Calculated properties

Task: estimate the r2SCAN result for MgCuAl (Amm2, No. 38).
Answer: real permittivity ε′ at 633 nm -22 and ε_2 at 633 nm 31

Q: What does r2SCAN give for V2IrGa (Immm)?
A: The real permittivity ε′ at 633 nm is 5.7 and the ε_2 at 633 nm is 27.

Q: What does r2SCAN give for CaScZr2N4 (Imma, No. 74)?
A: The real permittivity ε′ at 633 nm is 2.2 and the ε_2 at 633 nm is 0.56.

Task: estimate the r2SCAN result for TaRu2Rh (P4/mmm, No. 123).
Answer: real permittivity ε′ at 633 nm 3.5 and ε_2 at 633 nm 26

Task: estimate the r2SCAN result for AgTiS2 (P63/mmc, No. 194).
Answer: real permittivity ε′ at 633 nm 2.4 and ε_2 at 633 nm 7.4

Task: estimate the r2SCAN result for La3Mg3Pd2In (P-62m, No. 189).
Answer: real permittivity ε′ at 633 nm -6.6 and ε_2 at 633 nm 21

Task: estimate the r2SCAN result for Sc3Ag8 (C2/m, No. 12).
Answer: real permittivity ε′ at 633 nm -2.5 and ε_2 at 633 nm 15

Q: What does r2SCAN give for Cu2Au4AlSb (R-3m, No. 166)?
A: The real permittivity ε′ at 633 nm is -18 and the ε_2 at 633 nm is 16.